First-principles data

r2SCAN meta-GGA predicts that CrZn12 (I4/mmm, #139) has an interband ε2 (3 eV) of 18 and an interband ε2 (5 eV) of 3.8.

r2SCAN meta-GGA gives LaRh3Ga2 (P6/mmm) an electrons per atom (filled shells, Ga 4s) of 1.1, a band centre from the Fermi level (filled shells, Ga 4s) of -7.02 eV, an electrons per atom (filled shells, Ga 4p) of 2.0 and a band centre from the Fermi level (filled shells, Ga 4p) of -3.23 eV.

r²SCAN+rVV10 predicts that orthorhombic Ba2SiP4 has a mean Bader charge (Ba) of 1.38 e, a mean Bader charge (Si) of 2.02 e and a mean Bader charge (P) of -1.20 e.

r2SCAN meta-GGA gives Sc8P3Te4S (R-3m, #166) a states at Fermi level with spin-orbit coupling of 0.43 per eV per atom.

r²SCAN+rVV10 predicts that BaAgBSe3 (C2/m, #12) has a density of 5.37 g/cm³.

r2SCAN meta-GGA gives hexagonal InGaO3 (P63/mmc) a bulk over shear modulus of 2.38, a longitudinal sound speed of 6.78 km/s, a transverse sound speed of 3.52 km/s, a mean sound speed of 3.94 km/s, a Debye temperature of 519 K and a minimum lattice thermal conductivity of 1.5 W/(m K).

r²SCAN with spin–orbit coupling gives Ba5WN5 (C2/m, #12) a valence spin splitting of 0.00 meV, a valence spin splitting coefficient α of 0.00 eV Å, a conduction spin splitting of 0.00 meV and a conduction spin splitting coefficient α of 0.00 eV Å.

r2SCAN meta-GGA gives YMgPd4Al2 (R-3m, #166) a calculated band gap of 0.0 eV.